Within r2SCAN+rVV10, one Kr atom in amorphous AlN (at one cell's bottleneck, centred 0.85 Å from the nearest atom of the undisturbed glass, closest contact Kr to N 2.60 Å, at the transition state) (remark: a learned potential made the glass; bonds of the glass change; the gas only turns or shifts at the saddle; a lower path may be missing) is found to have a krypton partial charge from Bader analysis of -0.17 e, a displacement of the most displaced atom of the amorphous host of 1.82 Å, a ΔE_strain of the amorphous host of 4.99 eV and a residual deformation energy of the host after guest removal of 0.36 eV.
Within r2SCAN+rVV10, one Kr atom in amorphous porous organosilicate (SiCOH) with a 2:3 molar ratio of methyl groups to silicon (Si27C18O45H54 structural model) (site of lowest insertion energy in one supercell, nearest atom of the unperturbed glass 3.05 Å from its center, tightest contact Kr–H 3.11 Å, thermal motion neglected) (remark: the glass is a bond-switching model) is found to have a krypton partial charge from Bader analysis of 0.00 e, a displacement of the most displaced atom of the amorphous host of 0.16 Å and a ΔE_strain of the amorphous host of 0.00 eV.
One Kr atom in Si44N62H26 model of a-SiN:H with 20% hydrogen content (site of lowest insertion energy in one supercell, nearest atom of the unperturbed glass 2.78 Å from its center, tightest contact Kr–H 2.79 Å, thermal motion neglected) was studied in r2SCAN+rVV10 (remark: the glass is a bond-switching model), where its krypton partial charge from Bader analysis equals 0.00 e, its displacement of the most displaced atom of the amorphous host equals 0.03 Å and its ΔE_strain of the amorphous host equals 0.00 eV.
One Kr atom in amorphous Si36N22C28H54 (SiCN:H, [H] = 39 at.%) (TS at the diffusion bottleneck of one supercell, ring containing 13 Si, 10 C and 3 N, centred 1.66 Å from the nearest atom of the undistorted network, closest approach Kr···H 2.51 Å) was studied in r2SCAN+rVV10 (remark: the glass is a bond-switching model), where its krypton partial charge from Bader analysis equals 0.00 e, its displacement of the most displaced atom of the amorphous host equals 2.79 Å and its ΔE_strain of the amorphous host equals 0.53 eV.
One Kr atom in a-SiO2 (site of lowest insertion energy in one supercell, nearest atom of the unperturbed glass 3.09 Å from its center, tightest contact Kr–O 3.16 Å, thermal motion neglected) was studied in r2SCAN+rVV10 (remark: a learned potential made the glass), where its krypton partial charge from Bader analysis equals 0.01 e, its displacement of the most displaced atom of the amorphous host equals 0.08 Å and its ΔE_strain of the amorphous host equals 0.01 eV.
Within r2SCAN+rVV10, one Kr atom in carbon-bridged OSG (SiCOH) with bridging CH2:O = 1:3 (model Si32C16O48H32) (site of lowest insertion energy in one supercell, nearest atom of the unperturbed glass 2.74 Å from its center, tightest contact Kr–H 2.86 Å, thermal motion neglected) (remark: the glass is a bond-switching model) is found to have a krypton partial charge from Bader analysis of 0.01 e, a displacement of the most displaced atom of the amorphous host of 0.17 Å and a ΔE_strain of the amorphous host of 0.01 eV.
One Kr atom in a-ZrO2 (site of lowest insertion energy in one supercell, nearest atom of the unperturbed glass 2.2 Å from its center, tightest contact Kr–O 2.64 Å, thermal motion neglected) was studied in r2SCAN+rVV10 (remark: a learned potential made the glass), where its krypton partial charge from Bader analysis equals 0.01 e, its displacement of the most displaced atom of the amorphous host equals 0.46 Å and its ΔE_strain of the amorphous host equals 0.60 eV.
Within r2SCAN+rVV10, one Kr atom in hydrogenated amorphous silicon carbonitride (SiCN:H) with 21% H (modelled as Si46N32C26H28) (at one cell's bottleneck, in a ring of 6 Si, 3 C and 3 N atoms, centred 1.18 Å from the nearest atom of the undisturbed glass, closest contact Kr to H 2.02 Å, at the transition state) (remark: the glass is a bond-switching model) is found to have a krypton partial charge from Bader analysis of -0.02 e, a displacement of the most displaced atom of the amorphous host of 2.78 Å and a ΔE_strain of the amorphous host of 3.14 eV.
One Kr atom in a-Si3N4 (TS geometry, diffusion bottleneck of a single cell, ring with 5 Si and 5 N, center 1.85 Å from the nearest atom of the guest-free host, shortest contact d(Kr–Si) = 2.23 Å) was studied in r2SCAN+rVV10 (remark: a learned potential made the glass; bonds of the glass change; a lower path may be missing), where its krypton partial charge from Bader analysis equals -0.14 e, its displacement of the most displaced atom of the amorphous host equals 0.64 Å and its ΔE_strain of the amorphous host equals 4.07 eV.
One Kr atom in amorphous Si4O5N2 (at one cell's lowest site, centred 3.17 Å from the nearest atom of the undisturbed glass, closest contact Kr to O 3.21 Å, at rest) was studied in r2SCAN+rVV10 (remark: a learned potential made the glass), where its krypton partial charge from Bader analysis equals 0.01 e, its displacement of the most displaced atom of the amorphous host equals 0.05 Å and its ΔE_strain of the amorphous host equals 0.01 eV.